First-principles data

formula & symmetry & method & remark & magnetization M [μB/atom] \\
\hline
MgCu$_{16}$Ca$_{7}$S$_{16}$ & P-3m1, trigonal & r²SCANh & - & 0.00 \\
CuYTe$_{2}$ & C2/m, monoclinic & r²SCAN+rVV10 & - & 0.00 \\
ScNdSi & I4/mmm, tetragonal & DFT (PBEsol) & 4f moments left out; the magnetic order is undecided & 0.19 \\
BiHg$_{2}$La & P4/mmm, tetragonal & r²SCAN+rVV10 & - & 0.00 \\
Sc$_{5}$AgS$_{8}$ & C2/m, monoclinic & r2SCAN meta-GGA & - & 0.00 \\
SnBe$_{2}$SiP$_{4}$ & I-4, tetragonal & r²SCAN+rVV10 & - & 0.00 \\
MgAg5Zn4 & P4/mmm & r2SCAN meta-GGA & - & 0.00 \\
GaBi$_{7}$Ag$_{8}$K$_{8}$Cl$_{40}$ & P-1, triclinic & HSEsol & - & 0.00 \\
CdSe & Fm-3m & r²SCAN+rVV10 & - & 0.00 \\
Cu$_{3}$SI & Pnma, orthorhombic & r²SCAN+rVV10 & - & 0.00 \\
scheelite-type ZrSiO$_{4}$ & - & r2SCAN meta-GGA & - & 0.00 \\
La4Bi2O & I4mm & r²SCAN+rVV10 & - & 0.23 \\
CuNaO & I4/mmm, tetragonal & r2SCAN meta-GGA & - & 0.00 \\
Sr4AuZn3 & P4/mmm & r2SCAN meta-GGA & - & 0.00 \\
ScW24Mo7 & Fm-3m & r2SCAN meta-GGA & - & 0.00 \\
InTiNi$_{2}$ & Fm-3m, cubic & r2SCAN meta-GGA & - & 0.00 \\
V$_{7}$Ta$_{3}$Si$_{6}$ & Cm, monoclinic & DFT (PBEsol) & - & 0.00 \\
Mg3Rh2Cu & P-3m1 & r²SCAN+rVV10 & - & 0.00 \\
SnAlCuS$_{4}$ & P4$_{1}$22, tetragonal & r²SCAN+rVV10 & - & 0.00 \\
BiBO$_{3}$ & P2$_{1}$/c, monoclinic & r2SCAN meta-GGA & - & 0.00 \\
TiSi$_{29}$N$_{40}$ & Pm, monoclinic & r2SCAN meta-GGA & - & 0.00 \\
TlCs$_{4}$Br$_{6}$ & P4/mnc, tetragonal & r²SCAN+rVV10 & the magnetic order is undecided & 0.00 \\
InPt$_{8}$ & I4/mmm, tetragonal & r2SCAN meta-GGA & - & 0.00 \\
ReSb7As24Te48 & Cm & r²SCAN+rVV10 & the magnetic order is undecided & 0.03 \\